{"formula": "reaction Ru(cyclo[CH2CHCHCHCHCH])(cymene)* → Ru(cymene)* + cyclo[CH2CHCHCHCHCH]* on Ru(0001)", "case": "cymene: p-cymene", "xc": "harmonic transition-state theory on optB88-vdW//rev-vdW-DF2", "remark": "the same calculation in rev-vdW-DF2 missed its lab check on barriers; an adsorbate's ring lies on the surface, and has nearly left its metal; the barrier may be far too high, as the path may not begin at the reactant's lowest pose; no saddle, as the path falls straight to the products", "log10 k_fwd (s⁻¹) at 200 °C": 3.6, "log10 k_fwd (s⁻¹) at 300 °C": 5.3, "log10 k_fwd (s⁻¹) at 400 °C": 6.5}
{"formula": "reaction Ti(N(CH3)2)4* → Ti(N(CH3)2)3* + N(CH3)2* on Si-terminated C54-TiSi2(111) precovered with 7.7 CH3 per nm²", "case": "supercell area of 1.82 nm²", "xc": "harmonic transition-state theory on rev-vdW-DF2", "remark": "this method missed its lab check on clean surfaces' barriers; the surface itself rearranges; the barrier may be too high, as the path starts above the reactants' lowest state; the layer rearranges into a higher form than its reference, and a lower one may exist; may be too fast, as any rise to the separated fragments isn't counted", "log10 k_fwd (s⁻¹) at 200 °C": -15.1, "log10 k_fwd (s⁻¹) at 300 °C": -10.7, "log10 k_fwd (s⁻¹) at 400 °C": -7.6}
{"formula": "Cl elimination from adsorbed SiH3Cl to adsorbed SiH3 on Si-terminated CoSi2(111) carrying 3.4 EtCp/nm²", "case": "supercell area of 1.49 nm²", "xc": "harmonic transition-state theory on optB88-vdW//rev-vdW-DF2", "remark": "the same calculation in rev-vdW-DF2 missed its lab check on clean surfaces' barriers; the layer has a lower arrangement that the search missed; no saddle, and the path may rise further", "log10 k_fwd (s⁻¹) at 200 °C": -9.8, "log10 k_fwd (s⁻¹) at 300 °C": -5.9, "log10 k_fwd (s⁻¹) at 400 °C": -3.1, "log₁₀ of the reaction probability per gas-surface collision at 300 °C, without blocking by the layer": -17.8}
{"formula": "the reaction Hf(NH)Br* → HfBr* + NH* on Hf/N-terminated HfN(100)", "xc": "harmonic transition-state theory on r2SCAN+rVV10//rev-vdW-DF2", "remark": "the same calculation in rev-vdW-DF2 missed its lab check on barriers", "log10 k_fwd (s⁻¹) at 200 °C": -16.5, "log10 k_fwd (s⁻¹) at 300 °C": -11.3, "log10 k_fwd (s⁻¹) at 400 °C": -7.6, "log10(k_rev/s⁻¹) at 300 °C, per site at unit coverages": 8.4}
{"formula": "surface step C2H4* + O* → CH2CH* + OH* on the (100) face of iridium", "xc": "harmonic transition-state theory on RPBE//rev-vdW-DF2", "log10 k_fwd (s⁻¹ per site, unit coverages) at 200 °C": 2.2, "log10 k_fwd (s⁻¹ per site, unit coverages) at 300 °C": 4.0, "log10 k_fwd (s⁻¹ per site, unit coverages) at 400 °C": 5.2, "log10(k_rev/s⁻¹) at 300 °C, per site at unit coverages": 1.3}
{"formula": "reaction PtO(Cp)* → PtO* + (Cp)* on Pt(111)", "xc": "harmonic transition-state theory on rev-vdW-DF2", "remark": "this method missed its lab check on barriers; an adsorbate's ring lies on the surface, and has nearly left its metal", "log10 k_fwd (s⁻¹) at 200 °C": 6.2, "log10 k_fwd (s⁻¹) at 300 °C": 7.4, "log10 k_fwd (s⁻¹) at 400 °C": 8.3}
{"formula": "H2O2* → OOH* + H* on Rh(111) precovered with 3.0 CH2CHCH2/nm²", "case": "supercell area of 1.01 nm²", "xc": "harmonic transition-state theory on rev-vdW-DF2", "remark": "this method missed its lab check on clean surfaces' barriers; may be too fast, as any rise to the separated fragments isn't counted; a reactant or product has no intact minimum", "log10 k_fwd (s⁻¹) at 200 °C": 9.5, "log10 k_fwd (s⁻¹) at 300 °C": 10.1, "log10 k_fwd (s⁻¹) at 400 °C": 10.5}
{"formula": "RuH(PF3)(ads) → RuH(ads) + PF3(ads) on mixed-terminated (Al/Ru) RuAl(110)", "xc": "harmonic transition-state theory on r2SCAN+rVV10//rev-vdW-DF2", "remark": "the same calculation in rev-vdW-DF2 missed its lab check on barriers; a ligand is bound by another atom than usual; the saddle has no imaginary mode on a rigid slab; the slab's lower magnetic state isn't used", "log10 k_fwd (s⁻¹) at 200 °C": 11.0, "log10 k_fwd (s⁻¹) at 300 °C": 11.3, "log10 k_fwd (s⁻¹) at 400 °C": 11.5}